First-principles data

| crystal | theory | remark | electron barrier [eV] | hole barrier [eV] |
|---|---|---|---|---|
| Ca5Sb3 contact to α-Ga2O3(0001) | r2SCAN with HSE06 band edges | this method failed its lab check | 0.63 | 3.99 |
| ErAs contact to α-Ga2O3(0001) | r2SCAN with HSE06 band edges | this method failed its lab check; 4f levels left out | 0.88 | 3.74 |